At the PBEsol level, the (10-10) facet of ScPd2Ga intermetallic [P63/mmc, no. 194] (7.4 Å film) shows a surface energy per unit area of 1.85 J/m2.
At the PBEsol level, AgAl4 intermetallic [I4/mmm, no. 139] (remark: doubtful) shows a density of electronic states g(E) within roughly 0.2 eV on either side of the Fermi level of 0.332 states/eV per atom.
At the PBEsol level, the (100) As2Ga4InSb3 surface [I-4m2, no. 119] (8.5 Å film) shows an E_vac − E_CBM of 4.19 eV.
According to LDA, Re substituting for Pd in L12 PdCu3 [Pm-3m] (1 in 8) has a density of electronic states g(E) within roughly 0.4 eV on either side of the Fermi level of 0.504 states/eV per atom.
According to rVV10, a Co substitutional on Sn in α-tin monoxide [P4/nmm, no. 129] (1 in 16) (remark: doubtful: the run may have ended in a false, metastable or unconverged electronic or spin state) has a density of electronic states g(E) within roughly 0.4 eV on either side of the Fermi level of 0.110 states/eV per atom, a spin polarisation near the Fermi level of -81.57 %, a total magnetic moment per cell of 1.005 μB and a largest single-site spin moment (m_max) of 0.870 μB.
According to r²SCAN, AgAl2CuSTe3 [P1, no. 1] has a polycrystalline shear wave velocity of 2.153 km s⁻¹ and an elastic Debye temperature θD of 241.1 K.
According to HSE06+D3(BJ), a Bi substitutional on Te (site 6 of 7) in SeTe7TiZr3 [P3m1, no. 156] (1 in 21) has a density of electronic states g(E) within roughly 0.4 eV on either side of the Fermi level of 0.289 states/eV per atom.
At the PBEsol+DMFT level, an Au substitutional on Fe (12-fold site) in ε-Al8Fe5 (1 in 10) shows a largest long-lived d-shell local moment in the paramagnetic state of 1.521 μB and a maximum short-time (τ = 0) d-shell moment of 2.145 μB.
According to PBEsol, Ag2In2SeTe3 [C2, no. 5] has a B0 of 46 GPa.
According to r²SCAN+SOC, the (11-20) facet of mercury bismuth arsenide HgBiAs [P3m1, no. 156] (4.1 Å film) has a computed lowest direct band-gap energy E_dir of 0.491 eV.
At the PBEsol level, LaRh2CoGa4 intermetallic [R-3m, no. 166] shows a stiffness matrix element C33 of 157.8 GPa, a stiffness matrix element C44 of 65.12 GPa, a νH of 0.298, a longitudinal sound speed in the polycrystalline material of 4.833 km s⁻¹, a polycrystalline shear wave velocity of 2.592 km s⁻¹ and an elastic Debye temperature θD of 338.9 K.
At the PBEsol level, VMnFeAl [F-43m] shows an average volume per atom of 11.5 A^3/atom.
At the r²SCAN+rVV10 level, an I substitutional on Te (6-fold site) in As2GeTe4 [R-3m, no. 166] (1 in 16) shows a cell length a of 4.119 Å, a lattice parameter c of 40.48 Å, an average of the 6 shortest interatomic distances from the doping site of 3.115 Å and a per-atom volume change ΔV/V0 of 2.023 %.
At the HISS level, the (100) facet of YCu4Zn2 intermetallic [I4/mmm, no. 139] (15.9 Å film) shows a density of electronic states g(E) within roughly 0.2 eV on either side of the Fermi level of 0.335 states/eV per atom.
According to r²SCAN, Li substituting for Cu in CuInTe2 [I-42d] (1 in 8) has a cell length a of 6.256 Å, a lattice parameter c of 12.52 Å, an average of the 4 shortest interatomic distances from the doping site of 2.706 Å and a per-atom volume change ΔV/V0 of 1.000 %.
According to r²SCAN, WCoNi2 [I4/mmm] has a stiffness matrix element C33 of 407.9 GPa, a stiffness matrix element C44 of 160.8 GPa, a νH of 0.313, a longitudinal sound speed in the polycrystalline material of 5.838 km s⁻¹, a polycrystalline shear wave velocity of 3.044 km s⁻¹ and an elastic Debye temperature θD of 449.6 K.